Calculated properties

According to HSE06, cubic cobalt zinc carbide (Co₃ZnC) (No. 221) (remark: doubtful: the cell isn't fully relaxed) has a density of states N(E) averaged over approximately EF ± 0.4 eV of 0.158 states/eV per atom, a DOS spin polarization near EF of -24.28 % and a largest local magnetic moment (spin contribution) of 1.959 Bohr magnetons.
At the r2SCAN+rVV10 level, orthorhombic lanthanum zinc aluminum germanide (La₂Zn₃AlGe₄) (No. 21) shows a density of states N(E) averaged over approximately EF ± 0.4 eV of 0.360 states/eV per atom.
According to PBEsol, Se substituting for S (next to 2 Cr, 1 Ga and 1 Ti) in Ti2Cr2GaS8 (Imm2) (1 in 16) has a density of states N(E) averaged over approximately EF ± 0.4 eV of 0.350 states/eV per atom, a DOS spin polarization near EF of -43.26 %, a total magnetization of the cell of 10.2 Bohr magnetons and a largest local magnetic moment (spin contribution) of 2.391 Bohr magnetons.
According to PBEsol, a Ni atom occupying a Co lattice site (Ni_Co) (12-fold site) in tetragonal yttrium cobalt silicide (YCo₉Si₂) (No. 141) (1 in 18) has a density of states N(E) averaged over approximately EF ± 0.4 eV of 1.177 states/eV per atom, a DOS spin polarization near EF of -34.65 %, a total magnetization of the cell of 16.63 Bohr magnetons and a largest local magnetic moment (spin contribution) of 1.065 Bohr magnetons.
According to LDA, monoclinic Mo₃Ta₃C₄N₂ (No. 3) has a density of states N(E) averaged over approximately EF ± 0.4 eV of 0.350 states/eV per atom.
According to r2SCAN+rVV10, a neutral C vacancy defect (v_C) (site 1 of 3) in triclinic Cr₂Ti₆C₃N₅ (No. 1) (32-atom cell) has a density of states N(E) averaged over approximately EF ± 0.4 eV of 0.311 states/eV per atom, a DOS spin polarization near EF of -9.25 %, a total magnetization of the cell of 8.952 Bohr magnetons and a largest local magnetic moment (spin contribution) of 2.458 Bohr magnetons.
According to SCAN, a neutral Hf vacancy defect (v_Hf) (site 1 of 2) in orthorhombic NbHf₂SiC₄ (No. 26) (32-atom cell) (remark: doubtful: the average over energy may be far from the value at the Fermi level itself, and can even change the other way) has a density of states N(E) averaged over approximately EF ± 0.4 eV of 0.189 states/eV per atom.
According to HSE06, orthorhombic cupric selenide has a density of states N(E) averaged over approximately EF ± 0.4 eV of 0.296 states/eV per atom.
According to r2SCAN, a neutral Y vacancy defect (v_Y) in tetragonal YZr₂Ni₉ intermetallic (No. 123) (48-atom cell) (remark: doubtful) has a density of states N(E) averaged over approximately EF ± 0.4 eV of 0.598 states/eV per atom.
According to BEEF-vdW, a neutral Sn vacancy (site 3 of 3) in Sr2Mg3GaSn4 (P-4m2) (30-atom cell) has a density of states N(E) averaged over approximately EF ± 0.4 eV of 0.381 states/eV per atom.
At the LDA level, a neutral Sc antisite on the Ga site (Sc_Ga) in orthorhombic Sc₅Ga₂Sn intermetallic (No. 69) (32-atom cell) shows a density of states N(E) averaged over approximately EF ± 0.4 eV of 1.194 states/eV per atom.
At the PBEsol level, an Au atom occupying a Pt lattice site (Au_Pt) in orthorhombic platinum telluride (PtTe₅) (No. 65) (1 in 6) shows a density of states N(E) averaged over approximately EF ± 0.4 eV of 0.387 states/eV per atom.
According to PBEsol, a neutral Ir vacancy defect (v_Ir) in orthorhombic tantalum iridium silicide (TaIrSi) (No. 62) (24-atom cell) has a density of states N(E) averaged over approximately EF ± 0.4 eV of 0.405 states/eV per atom.
According to HSE06, a Mo atom occupying a Nb lattice site (Mo_Nb) in hexagonal NbCu₂ intermetallic (No. 191) (1 in 12) has a density of states N(E) averaged over approximately EF ± 0.4 eV of 0.311 states/eV per atom.
At the HSE06 level, a Zn atom occupying a Ge lattice site (Zn_Ge) (next to 1 Ge, 2 Ir and 1 Rh) in orthorhombic calcium iridium rhodium germanide (Ca₂IrRhGe₄) (No. 38) (1 in 16) shows a density of states N(E) averaged over approximately EF ± 0.4 eV of 0.316 states/eV per atom.
According to PBEsol, a neutral Rh vacancy in BaRh2Zn2 (I4/mmm) (25-atom cell) has a density of states N(E) averaged over approximately EF ± 0.4 eV of 0.491 states/eV per atom.
At the vdW-DF3-opt2 level, a Sn atom occupying a Si lattice site (Sn_Si) in ε-FeSi-type nickel monosilicide (12.5% Sn) shows a density of states N(E) averaged over approximately EF ± 0.4 eV of 0.377 states/eV per atom.
At the r2SCAN-L level, Cr substituting for Mn in MnFe2Si (Fm-3m) (1 in 8) shows a density of states N(E) averaged over approximately EF ± 0.4 eV of 0.774 states/eV per atom, a DOS spin polarization near EF of 88.50 %, a total magnetization of the cell of 23 Bohr magnetons and a largest local magnetic moment (spin contribution) of 2.512 Bohr magnetons.
At the vdW-DF level, Sb substituting for Sn in BaPtGaSn2 (I4mm) (10% Sb) shows a density of states N(E) averaged over approximately EF ± 0.4 eV of 0.335 states/eV per atom.
At the HSE06 level, orthorhombic MgZrCo intermetallic (No. 63) shows a density of states N(E) averaged over approximately EF ± 0.4 eV of 0.453 states/eV per atom.
According to OFR2, neutral interstitial Ta (Taᵢ) in trigonal hafnium zirconium tantalum sulfide (HfZrTaS₆) (No. 149) (27-atom cell) has a density of states N(E) averaged over approximately EF ± 0.4 eV of 0.357 states/eV per atom.
At the r2SCAN level, tetragonal RhAg₈ intermetallic (No. 139) shows a density of states N(E) averaged over approximately EF ± 0.4 eV of 0.402 states/eV per atom.
At the AM05 level, Zn substituting for Al (next to 4 Co and 4 Ni) in CoNi3Al4 (Pmmm) (1 in 16) shows a density of states N(E) averaged over approximately EF ± 0.4 eV of 0.517 states/eV per atom.
At the mBEEF level, a neutral Se vacancy defect (v_Se) in hexagonal manganese mercury selenide (MnHgSe₂) (No. 194) (32-atom cell) shows a density of states N(E) averaged over approximately EF ± 0.4 eV of 0.210 states/eV per atom, a DOS spin polarization near EF of 60.10 %, a total magnetization of the cell of 26 Bohr magnetons and a largest local magnetic moment (spin contribution) of 3.838 Bohr magnetons.